| Crystal | Space group | System | Theory | Electron band mass [m0] |
|---|---|---|---|---|
| ordered In0.5Ga0.5Se | P6_3mc | - | optB88-vdW | 0.07 |
| ordered MoS1.5Te0.5 | - | 2D form | DFT (r2SCAN) | 0.48 |
| SSeW | R3m | 2D form, 2 monolayers | DFT (LDA) | 0.61 |
| GeLi2SSe2 | Cc | - | DFT-PBEsol | 0.39 |
| LaNb2O8Y | P2 | - | DFT-PBEsol | 1.76 |
| skippenite (Bi2Se2Te) | R-3m | 2D form, 1 ML | LDA (VWN) | 0.09 |
| SnHfO3 | R-3 | - | DFT (LDA) | 0.98 |
| ordered Na2Si0.5Ge0.5O3 | Cm | - | DFT-PBE | 0.46 |
| ordered ZnIn0.5Ga0.5AlO4 | C2/m | - | PBE+D3(BJ) | 0.27 |
| Cs2HfS3 | P2_1/m | - | DFT-PBE | 0.69 |
| ordered In0.5Ga0.5S | R3m | - | PBE+D3(BJ) | 0.16 |
| Cl6CsPdRb | F-43m | - | WC | 0.79 |